## diamond cubic Si (Fd3̄m), Sb_{Si}–v_{Si} center, charge -2, spin 1/2, about D3d symmetry, nucleus: Si with 4 Si at 2.35 to 2.36 Å, 3.92 Å from the atom with the most spin, mean of 12 alike
DD-PBE0 on HSE06 geometries results
remark: probably depends on the cell's size; sensitive to the k-mesh; rough, as it's sensitive to the k-mesh; the isotropic part lacks core polarization
²⁹Si a_iso: -7.43 MHz
axial spin-dipolar term b of the ²⁹Si A-tensor (A∥ = a_iso + 2b): -0.43 MHz

## 4H-SiC (P63mc), interstitial W, 4H polytype, charge +1, spin 1/2, about C3v symmetry, nucleus: Si with 4 C at 1.77 to 2.05 Å and 1 W at 2.21 Å, 2.21 Å from the atom with the most spin, mean of 3 alike
HSE06 results
remark: the isotropic part lacks core polarization
²⁹Si a_iso: 13.0 MHz
axial spin-dipolar term b of the ²⁹Si A-tensor (A∥ = a_iso + 2b): -1.58 MHz